With r²SCAN ΔSCF, we obtain for a Ga atom (neighbours O at 1.87, 1.87 and 1.88 Å; H at 1.57 Å; nearest metal Zn at 2.94 Å; 1.57 Å from the defect) at an O vacancy holding one H (charge -1; as H on metal; the missing O was bonded to 2 In and 1 Ga; nearest metals In at 1.9 Å, Ga at 1.9 Å, In at 2.1 Å, Zn at 3.9 Å and Zn at 3.9 Å) in low-density a-InGaZnO4 (ρ = 5.53 g/cm³) (remark: not checked against measurements; a learned potential made the glass; metals trap two of the electrons, and in HSE06 such forms are almost never as stable as charge +1; without the cell's charged background, about 0.2 eV higher per unit of positive charge) an EB(Ga 2p) − ⟨EB(Ga 2p, defect-free film)⟩ of -0.20 eV.